First-principles data

Crystal & Symmetry & Case & Theory & Remark & Result \\
\hline
WN & No. 221 & Fᵢ diffusion, F on the N sublattice in equilibrium, displaced N ejected, ambient 1 bar of F₂, dilute-limit, compound formation neglected & r2SCAN + harmonic transition-state theory & not checked against measurements; the lowest interstitial has a host atom off its site, which may take a high barrier to reach; in the undisturbed crystal it would dissolve less, bind to vacancies much more strongly and perhaps move faster; a lower path may have been missed; reaching this path from the most stable site may cost more; beyond the dilute limit, so only a formal value & log10 of the permeability in atoms/(m s) (800 °C) 1.6 \\
TaN & No. 189 & Heᵢ diffusion, along the fastest direction [001], He pressure of 1 bar, assuming a dilute solution and no compound formation & PBEsol + harmonic transition-state theory on rescaled r2SCAN geometries and vibrations & not checked against measurements & log10 of the permeability in atoms/(m s) (100 °C) -51.5; log10 of the permeability in atoms/(m s) (400 °C) -21.5; log10 of the permeability in atoms/(m s) (800 °C) -7.6 \\
OsAl & Pm-3m & Ar migration by the interstitial mechanism, under 1 bar of Ar, as if the solution stayed dilute and no compound formed & r2SCAN + harmonic transition-state theory & not checked against measurements; the small cell strains the interstitial, raising its energy; the small cell strains the saddle, raising its energy & log10 of the permeability in atoms/(m s) (100 °C) -160.6; log10 of the permeability in atoms/(m s) (400 °C) -82.2; log10 of the permeability in atoms/(m s) (800 °C) -45.7 \\
VN & No. 187 & Clᵢ diffusion, in its stable configuration Cl displaces N and occupies its site, along [001], where diffusion is fastest, Cl₂ pressure of 1 bar, dilute limit assumed, compound formation neglected & RPBE + harmonic transition-state theory on rescaled r2SCAN geometries and vibrations & not checked against measurements; the lowest interstitial has a host atom off its site, which may take a high barrier to reach; in the undisturbed crystal it would dissolve less, bind to vacancies much more strongly and perhaps move faster; the small cell strains the interstitial, raising its energy; the small cell strains the saddle, raising its energy; one saddle of the network is mostly a move of host atoms, with an assumed prefactor; a lower path may have been missed & log10 of the permeability in atoms/(m s) (100 °C) -159.6; log10 of the permeability in atoms/(m s) (400 °C) -80.9; log10 of the permeability in atoms/(m s) (800 °C) -44.2 \\